DFT results

orthorhombic ordered Ta0.5Nb0.5B [Amm2] was studied in r2SCAN meta-GGA, where its interband ε2 (3 eV) equals 13 and its interband ε2 (5 eV) equals 13.

Within r2SCAN shifted to the HSE06 gap, tetragonal Li2S4SnSr [I-42m] is found to have a refractive index at 589 nm (across c) of 2.28 and a refractive index at 589 nm (along c) of 2.23.

rhombohedral Ag8CeSe6 [R-3] was studied in r2SCAN meta-GGA, where its band centre from the valence band top (filled shells, Se 4p) equals -2.34 eV.

hexagonal AuMg3 [P63cm] was studied in r2SCAN meta-GGA, where its formation energy equals -0.43 eV/atom.